Simulation summary

When Er:HfO2 in the non-polar Pbcn phase, with Er on 6.25% of cation sites and compensating V_O on 1.56% of O sites (zero pressure, one Hf30Er2O63 SQS) is calculated with r²SCAN+rVV10, the effective coordination number of erbium is 5.4, the average bond length lav of Er is 2.212 angstrom, the effective coordination number of hafnium is 5.7, the average bond length lav of Hf is 2.078 angstrom, the effective coordination number of oxygen is 2.9 and the average bond length lav of O is 2.084 angstrom.